Calculated properties

Task: estimate the rVV10 result for HSbS2 (C2/m) (+0.8% biaxial strain in the (010) plane).
Answer: strain-induced change in total energy 0.361 meV per atom and mean in-plane normal stress in the tension-positive convention 0.323 GPa

Task: estimate the MACE-MPA-0 (machine-learned potential) result for GaBiO4 (Cmmm) (+2.25% shear strain between [100] and [001]).
Answer: strain-induced change in total energy 0.900 meV per atom and σ_shear 1.030 GPa

Q: What does PBEsol+D3 give for AgBiF4 (#141) (biaxially strained by +2.4% in the (001) plane)?
A: The strain-induced change in total energy is 6.612 meV per atom and the mean in-plane normal stress in the tension-positive convention is 2.825 GPa.

Task: estimate the r²SCAN result for Al4N3P (#8) ([010], [100] shear strain component = +0.75%).
Answer: strain-induced change in total energy 0.202 meV per atom and σ_shear 0.687 GPa

Task: estimate the PET-MAD-S 1.6 (machine-learned potential) result for GaSb (gallium antimonide) (#166) (-1% [0001] uniaxial strain).
Answer: strain-induced change in total energy 0.820 meV per atom and uniaxial stress σ (positive in tension) -0.889 GPa

Q: What does PBEsol give for As4CdMgSi2 (#82) (+1.2% [110] uniaxial strain)?
A: The strain-induced change in total energy is 0.758 meV per atom and the uniaxial stress σ (positive in tension) is 0.858 GPa.

Q: What does MACE-MPA-0 (machine-learned potential) give for KNa2OPS3 (#8) ((001)-plane biaxial strain: +4.5%, cell clamped out of plane)?
A: The strain-induced change in total energy is 12.85 meV per atom and the mean in-plane normal stress in the tension-positive convention is 1.799 GPa.

Q: What does r²SCAN give for Ag3As2O8Sc (#12) (+3% [010] uniaxial strain)?
A: The strain-induced change in total energy is 4.445 meV per atom and the uniaxial stress σ (positive in tension) is 3.564 GPa.

Task: estimate the PBEsol result for ZnGa2SiAs4 (I-42m) (+2% biaxial strain in the (100) plane, other dimensions held).
Answer: strain-induced change in total energy 8.583 meV per atom and mean in-plane normal stress in the tension-positive convention 2.994 GPa

Q: What does LDA give for rock-salt NaCl (Fm-3m) (+2.4% biaxial strain in the (110) plane, other dimensions held)?
A: The strain-induced change in total energy is 5.232 meV per atom and the mean in-plane normal stress in the tension-positive convention is 1.613 GPa.

Task: estimate the rVV10 result for LiSO3F (lithium fluorosulfonate) (#12) ((001)-plane biaxial strain: +1.5%, cell clamped out of plane).
Answer: strain-induced change in total energy 1.000 meV per atom and mean in-plane normal stress in the tension-positive convention 0.816 GPa

Task: estimate the PBEsol result for BeSe2Zn (#115) (-1% [001] uniaxial strain).
Answer: strain-induced change in total energy 0.489 meV per atom and uniaxial stress σ (positive in tension) -0.695 GPa

Task: estimate the PET-MAD-S 1.6 (machine-learned potential) result for Cu4S3Se3Zr2 (#8) ((001)-plane biaxial strain: -4.5%, cell clamped out of plane).
Answer: strain-induced change in total energy 42.40 meV per atom and mean in-plane normal stress in the tension-positive convention -8.225 GPa

Q: What does PET-OMAD-S (machine-learned potential) give for CGe4Sn (#119) ((001)-plane biaxial strain: +1.5%, cell clamped out of plane)?
A: The strain-induced change in total energy is 4.776 meV per atom and the mean in-plane normal stress in the tension-positive convention is 2.438 GPa.

Q: What does PET-MAD-S 1.6+D3(BJ) (machine-learned potential) give for BiKO2 (#15) ((010)-plane biaxial strain: +3%, cell clamped out of plane)?
A: The strain-induced change in total energy is 11.90 meV per atom and the mean in-plane normal stress in the tension-positive convention is 3.226 GPa.

Task: estimate the SevenNet-l3i5 (machine-learned potential) result for HgNbRh2 (#139) (biaxially strained by +1% in the (001) plane) (remark: doubtful: it relaxed to a cell whose proportions differ from the given one's by over 8%).
Answer: strain-induced change in total energy 0.297 meV per atom and mean in-plane normal stress in the tension-positive convention 0.244 GPa